compound & symmetry & case & method & remark & total magnetization of the cell [μB] & largest local spin magnetic moment μ$_{spin}$ [μB] \\
\hline
magnesium thallium hydride MgTlH$_{3}$ & Pm-3m, no. 221 & Zn$_{Tl}$ defect, 1 in 8 & DFT (PBE) & doubtful & 0.407 & 0.135 \\
YLuO3 & R32 & neutral Y vacancy, 30-atom cell & revTPSS & - & 3 & 0.607 \\
ordered Mg$_{0.5}$Zn$_{0.5}$Se & P3m1, no. 156 & Ga$_{Mg}$ defect, 11.1% Ga & RPBE & doubtful: the moment doesn't fit the electron count, so bands are partly filled on this k-mesh & 0.749 & 0.195 \\
AlIn3S6 & R3 & Sn substituting for Al, 1 in 4 & PBE+D3(BJ) & doubtful: the moment doesn't fit the electron count, so bands are partly filled on this k-mesh & 0.682 & 0.147 \\
gamma-HMnO2 & P21/c & N substituting for O (3-fold site), 1 in 16 & DFT-LDA & - & 1 & 3.797 \\
rutile manganese(II) fluoride & - & Ga$_{Mn}$ defect, 1 in 8 & r2SCAN+rVV10 & - & 4 & 4.220 \\
lithium silver oxide LiAgO & P-42m, no. 111 & V$_{Li}^{0}$ defect, 24-atom cell & DFT (PBEsol) & doubtful & 0.364 & 0.049 \\
lithium tantalum oxide Li$_{5}$TaO$_{5}$ & C2/m, no. 12 & V$_{Li}^{0}$ defect (site 1 of 3), 33-atom cell & DFT (PBEsol) & - & 0.998 & 0.114 \\
4H-SnSe2 & P63mc & Nb substituting for Sn, under -3% of biaxial strain in the (0001) plane, 1 in 8 & PBE+D3(BJ) & doubtful: the moment doesn't fit the electron count, so bands are partly filled on this k-mesh & 0.778 & 0.270 \\
Na$_{3}$VO$_{4}$ (sodium orthovanadate) & I-42m, no. 121 & Zr$_{V}$ defect, 1 in 4 & r2SCAN+D3(BJ)-ATM & - & 1 & 0.195 \\
In$_{2}$CTe & R3m, no. 160 & V$_{In}^{0}$ defect (3-fold site), 28-atom cell & PBE+D3 & - & 2.986 & 0.703 \\
bridgmanite (magnesium metasilicate) & Pnma, no. 62 & V$_{Si}^{0}$ defect, 40-atom cell & vdW-DF-cx & - & 4 & 0.436 \\
Ni3Zn2O8 & P63mc & P substituting for O (next to 3 Ni), 1 in 16 & r2SCAN meta-GGA & doubtful: the moment doesn't fit the electron count, so bands are partly filled on this k-mesh & 6.463 & 0.863 \\
Cs$_{2}$SiF$_{6}$ (cesium hexafluorosilicate) & Fm-3m, no. 225 & Sb$_{Si}$ defect, 1 in 4 & DFT (PBE) & - & 1 & 0.519 \\
sodium lithium niobium oxide NaLiNb$_{2}$O$_{6}$ & R3, no. 146 & Li$_{Nb}^{0}$ defect (site 1 of 2), 40-atom cell & DFT (PBEsol) & - & 4 & 0.663 \\
InGa2AlAs4 & R3m & Ru substituting for Ga (site 1 of 4), 1 in 12 & r2SCAN meta-GGA & - & 1 & 0.548 \\
beta-indium monoselenide & P6$_{3}$/mmc, no. 194 & As$_{Se}$ defect, 1 in 16 & PBE+D3(BJ) & doubtful: the moment doesn't fit the electron count, so bands are partly filled on this k-mesh & 0.555 & 0.046 \\
ordered Sc$_{0.75}$In$_{0.25}$N & Cmmm, no. 65 & V$_{In}^{0}$ defect, 32-atom cell & DFT (PBEsol) & doubtful & 0.002 & 0.000 \\
BiCs$_{2}$SbO$_{4}$ & C2, no. 5 & N$_{O}$ defect (next to 1 Sb), 12.5% N & DFT (PBE) & - & 1 & 0.329 \\
wolframite indium tantalate & - & V$_{In}^{0}$ defect, 24-atom cell & r2SCAN meta-GGA & - & 3 & 0.643 \\
Ga$_{3}$P$_{3}$H$_{2}$ & R3m, no. 160 & Ge$_{P}$ defect (site 3 of 3), 1 in 12 & PBE+D3(BJ) & doubtful: the moment doesn't fit the electron count, so bands are partly filled on this k-mesh & 0.554 & 0.096 \\
cotunnite-type thorium disulfide & - & As$_{S}$ defect (12-fold site), 1 in 16 & DFT (PBEsol) & doubtful & 0.165 & 0.045 \\
Al$_{3}$PAsSb & P3m1, no. 156 & V$_{As}^{0}$ defect, 24-atom cell & TPSS & doubtful: the moment doesn't fit the electron count, so bands are partly filled on this k-mesh & 0.765 & 0.044 \\
SnC & P63mc & V substituting for Sn (site 2 of 2), under +0.8% of biaxial strain in the (0001) plane, 6.25% V & DFT (PBEsol) & - & 1 & 0.884 \\